Compound & Space group & Case & Functional & Remark & Least vertical distance from the electrons' band to the next, near its edge, in HSE06 [eV] \\
\hline
ZnInGaO₄ & R3m & - & hybrid DFT (HSE06) & or more & 3 \\
CaCdO₂ & P4/mmm & carriers: electrons & hybrid DFT (HSE06) & or more & 3 \\